DFT results

| formula | symmetry | theory | volume [Å³/atom] |
|---|---|---|---|
| ordered Mg0.375Cd0.375Zn0.25O | P4mm | PBEsol | 11.0 |